Simulation summary

[GGA-PBEsol] monoclinic Na2Al2SeS3 (C2, No. 5): lowest ω_opt(Γ) (< 0 if imaginary) = 78.49 cm^-1, orientationally averaged electronic relative permittivity ε_r,∞ = 4.348, polarization-averaged long-wavelength refractive index = 2.085
[DFT-LDA] rhombohedral TiInF6 (R-3, No. 148) (remark: doubtful: it relaxed to a cell whose proportions differ from the given one's by over 8%): magnetic moment per atom = 0.0 μ_B/atom
[GGA-PBEsol] FeCo3Pd (P-1), P-1 order with 75% unlike pairs: density = 9.755 g/cm3, average nearest-neighbor distance ⟨d_NN⟩ = 2.458 angstrom
[GGA-PBEsol] Y2ScGaN4 (Cmmm): harmonic mean of the directional hole effective masses = 0.294 mₑ, G_Hill = 103.7 GPa, E_Hill = 259.3 GPa, polycrystalline Poisson's ratio ν (Hill average) = 0.251, longitudinal sound velocity v_l (polycrystalline) = 7.385 km/s
[GGA-PBEsol] tetragonal SrTiO3 (I4/m, No. 87), +1% equibiaxial strain in (001): (001) out-of-plane strain = -0.498 %
[r2SCAN meta-GGA] cubic HfPdRuGa (F-43m, No. 216), with the lattice vectors of HfPdNiGa: average nearest-neighbor distance ⟨d_NN⟩ = 2.692 angstrom, average distance from the Ru site to its 8 nearest neighbors = 2.692 angstrom
[GGA-PBEsol] orthorhombic Ru5Ni (Cmmm, No. 65): lowest ω_opt(Γ) (< 0 if imaginary) = 143.2 cm^-1
[TASK] PbZrSe3 (Amm2): calculated energy gap = 0.7 eV
[GGA-PBEsol] cubic KBaBi (F-43m, No. 216) (remark: doubtful): harmonic mean of the directional hole effective masses = 0.983 mₑ
[GGA-PBEsol] tetragonal AgTlCoCl4 (I-4, No. 82), spin spiral, turn angle 120°: average nearest-neighbor distance ⟨d_NN⟩ = 2.395 angstrom
[r2SCAN meta-GGA] EuCa6 (R-3), -1.2% biaxial strain in the (0001) plane: magnetic moment per atom = 1.1 μ_B/atom
[DFT-LDA] tetragonal Sr2LiAl7 (P-4m2, No. 115) (remark: doubtful: it includes the strain energy of another functional's geometry): ΔH_f = -0.2 eV/atom
[MACE-MPA-0 (machine-learned potential)] Zr2Te (Cmcm), +3% biaxial strain in the (010) plane: strain-induced change in total energy = 18.96 meV/atom, average of the two in-plane principal stresses (tension taken as positive) = 4.434 GPa
[r2SCAN meta-GGA] rhombohedral Cd5Zn2Se2Te5 (R3m, No. 160), under uniaxial strain of +2.4% in the [0001] direction: calculated smallest valence-to-conduction band gap at the same k-point = 0.517 eV
[MGGAC] triclinic SeS (P1, No. 1), pressure: 6 GPa: calculated energy gap = 1.5 eV
[r2SCAN meta-GGA] Al3InP4S12Se4 (P1): ΔH_f = -0.6 eV/atom
[BEEF-vdW] orthorhombic V5AuC2 (Immm, No. 71): ΔH_f = -0.3 eV/atom
[GGA-PBEsol] tetragonal Hf3VCo4 (P4/mmm, No. 123), +1% equibiaxial strain in (001): lattice constant a = 3.100 angstrom, lattice constant c = 11.99 angstrom, density = 11.84 g/cm3, average nearest-neighbor distance ⟨d_NN⟩ = 2.639 angstrom, shortest V–neighbor distance in the first coordination shell = 2.551 angstrom, maximum first-shell V–neighbour separation r_max = 2.551 angstrom
[GGA-PBEsol] TaTiNbMo5 (I4mm): volume per atom = 16 Å³/atom
[GGA-PBEsol] orthorhombic MnFe5CoNi (Immm, No. 71), -3% equibiaxial strain in (001): density of states N(E) averaged over approximately E_F ± 0.2 eV = 1.235 states/eV per atom, spin polarisation in the vicinity of the Fermi level = -3.93 %, maximum spin magnetic moment on a single atom = 2.354 Bohr magnetons, average of the two in-plane principal stresses (tension taken as positive) = -5.310 GPa
[TM] hexagonal HfZr5C6 (P6/mmm, No. 191): ΔH_f = -0.2 eV/atom
[LDA (VWN)] rhombohedral Ca2Co3Cd (R-3m, No. 166), ++− spin pattern: density of states N(E) averaged over approximately E_F ± 0.2 eV = 1.457 states/eV per atom, spin polarisation in the vicinity of the Fermi level = 3.91 %, maximum spin magnetic moment on a single atom = 0.751 Bohr magnetons, E − E(parallel-spin start) = 103.2 meV per Co atom
[OFR2] MoPd7 (I4/mmm), -2.25% biaxial strain in the (100) plane, other dimensions held: density of states N(E) averaged over approximately E_F ± 0.2 eV = 0.877 states/eV per atom
[r2SCAN meta-GGA] tetragonal ZrNbSi2Bi2 (P4mm, No. 99): lowest ω_opt(Γ) (< 0 if imaginary) = 84.73 cm^-1